DFT results

Compound & Symmetry & Case & Method & Remark & Result & experimental value \\
\hline
Fe$_2$ScY$_4$Mg & R$\bar{3}$m & - & SevenNet-l3i5 (machine-learned potential) & - & lowest optical phonon at the zone centre (negative if imaginary) -35.53 cm⁻¹ & - \\
SnO2 & P42/nmc & - & RPBE & - & lowest optical phonon at the zone centre (negative if imaginary) 65.91 cm⁻¹ & - \\
Hg5SeTe4 & R3m & - & MACE-MPA-0 (machine-learned potential) & - & lowest optical phonon at the zone centre (negative if imaginary) 18.31 cm⁻¹ & - \\
ScTlTe2 & I4/mcm & - & PET-MAD-S 1.6 (machine-learned potential) & - & lowest optical phonon at the zone centre (negative if imaginary) 19.35 cm⁻¹ & - \\
GeSi$_5$ & I$\bar{4}$m2 & - & SevenNet-0 (machine-learned potential) & - & lowest optical phonon at the zone centre (negative if imaginary) 126.8 cm⁻¹ & - \\
AlBN2 & P3m1 & - & PBE & - & lowest optical phonon at the zone centre (negative if imaginary) 161.9 cm⁻¹; mean electronic relative permittivity 4.827 & - \\
1T-stannic sulfide & - & -1% uniaxial strain along [1-100] & PBE+D3(BJ) & - & lowest optical phonon at the zone centre (negative if imaginary) 198.1 cm⁻¹ & - \\
LaKO$_2$ & R$\bar{3}$m & - & PET-OMat-S (machine-learned potential) & - & lowest optical phonon at the zone centre (negative if imaginary) 82.61 cm⁻¹ & - \\
Pt$_3$Hf$_5$Si$_8$ & Pm & - & PET-OMAD-S (machine-learned potential) & - & lowest optical phonon at the zone centre (negative if imaginary) 37.15 cm⁻¹ & - \\
Zn$_2$CdO$_3$ & I$\bar{4}$m2 & +1.5% biaxial strain in the (001) plane & PBEsol & - & lowest optical phonon at the zone centre (negative if imaginary) 75.78 cm⁻¹ & - \\
gallium monosulfide (GaS) & - & two-dimensional crystal, -1.2% biaxial strain in its plane & WC & - & lowest optical phonon at the zone centre (negative if imaginary) 68.00 cm⁻¹ & - \\
GaInSeTe & R3m & +1.5% biaxial strain in the (0001) plane, other dimensions held & PBE+D3(BJ) & - & lowest optical phonon at the zone centre (negative if imaginary) 42.56 cm⁻¹ & - \\
GeSi$_9$ & Imm2 & - & GFN1-xTB (tight binding) & - & lowest optical phonon at the zone centre (negative if imaginary) 85.85 cm⁻¹ & - \\
sinoite (disilicon dinitride oxide) & - & +1% uniaxial strain along [001] & PBEsol & - & lowest optical phonon at the zone centre (negative if imaginary) 168.5 cm⁻¹; mean electronic relative permittivity 3.389; long-wavelength refractive index (mean over directions) 1.841 & unstrained Si2N2O (sinoite, Cmc21): refractive index = 1.74 (at 589 nm, least principal value) \\
BiInSb$_2$ & P$\bar{4}$m2 & - & PBEsol & - & lowest optical phonon at the zone centre (negative if imaginary) 21.08 cm⁻¹ & - \\
SnSi3O8 & C2 & - & PBE & - & lowest optical phonon at the zone centre (negative if imaginary) 69.07 cm⁻¹; mean electronic relative permittivity 2.469; long-wavelength refractive index (mean over directions) 1.571 & - \\
GST-124 (GeSb$_2$Te$_4$) & - & two-dimensional crystal & PBE & - & lowest optical phonon at the zone centre (negative if imaginary) 26.09 cm⁻¹ & - \\
WMoO4 & P-421m & - & PET-MAD-S 1.6 (machine-learned potential) & - & lowest optical phonon at the zone centre (negative if imaginary) 133.8 cm⁻¹ & - \\
marcasite-type RuAs2 & Pnnm & +1% biaxial strain in the (001) plane & SevenNet-l3i5+D3(BJ) (machine-learned potential) & - & lowest optical phonon at the zone centre (negative if imaginary) 84.17 cm⁻¹ & - \\
Zn$_2$Cd$_2$TeSe$_3$ & Fmm2 & - & Stillinger-Weber (force field) & - & lowest optical phonon at the zone centre (negative if imaginary) 99.09 cm⁻¹ & - \\
delta-tungsten mononitride & - & +1.5% uniaxial strain along [11-20] & MACE-MPA-0 (machine-learned potential) & - & lowest optical phonon at the zone centre (negative if imaginary) 458.8 cm⁻¹ & - \\
MoTiN & R3m & - & PET-OMAD-S (machine-learned potential) & - & lowest optical phonon at the zone centre (negative if imaginary) 187.9 cm⁻¹ & - \\
LiInPtSn & F-43m & - & r²SCAN & - & lowest optical phonon at the zone centre (negative if imaginary) 89.60 cm⁻¹ & - \\
InScN$_2$ & P4/mmm & - & PBE & - & lowest optical phonon at the zone centre (negative if imaginary) 146.0 cm⁻¹ & - \\
Ga$_3$AlN$_4$ & P3m1 & - & PBEsol & - & lowest optical phonon at the zone centre (negative if imaginary) 107.2 cm⁻¹ & - \\
Mo$_3$Ti$_3$Si$_5$ & Cm & - & PET-OMat-S (machine-learned potential) & doubtful: it relaxed to a cell whose proportions differ from the given one's by over 8% & lowest optical phonon at the zone centre (negative if imaginary) -65.57 cm⁻¹ & - \\
InP & I4/mcm & - & PBEsol & - & lowest optical phonon at the zone centre (negative if imaginary) -144.1 cm⁻¹ & - \\
SnLiSr & P6$_3$/mmc & - & MACE-MPA-0 (machine-learned potential) & - & lowest optical phonon at the zone centre (negative if imaginary) 34.15 cm⁻¹ & - \\
InHfBaSi$_2$ & Cmmm & - & PET-OMAD-S (machine-learned potential) & - & lowest optical phonon at the zone centre (negative if imaginary) 27.22 cm⁻¹ & - \\
pyrite iridium(IV) oxide & - & +2% biaxial strain in the (111) plane & PW91 & - & lowest optical phonon at the zone centre (negative if imaginary) 176.8 cm⁻¹ & - \\
ZnRhY$_2$ & P4/mmm & +3% biaxial strain in the (001) plane, other dimensions held & MACE-MPA-0 (machine-learned potential) & - & lowest optical phonon at the zone centre (negative if imaginary) 62.26 cm⁻¹ & - \\
ThPd2Si2 & I4/mmm & +0.8% biaxial strain in the (001) plane & SevenNet-l3i5 (machine-learned potential) & - & lowest optical phonon at the zone centre (negative if imaginary) 84.53 cm⁻¹ & - \\